First-principles data

Compound & Space group & Case & Functional & Remark & Result \\
\hline
SrMgAl$_4$ & P6/mmm & ε_[11-20] = -2%, uniaxial & mBEEF & doubtful: the k-mesh, or the interpolation on it, may be too coarse & strain-induced change in total energy 1.491 meV per atom; axial stress under uniaxial loading (tensile positive) -1.691 GPa \\
Cd$_6$S$_5$Se & P31m & - & r²SCAN+D3(BJ) & - & theoretical E$_g$ 1.6 eV \\
CoCuGa$_2$ & I-4m2 & - & DFT-HSE06 & - & electronic density of states near the Fermi level (within about 0.2 eV) 0.223 states/eV per atom; average electron speed at the Fermi level 7.212 10⁵ m/s \\
MnPt$_2$Ga & Fm-3m & - & DFT-PBEsol & - & theoretical E$_g$ 0.0 eV \\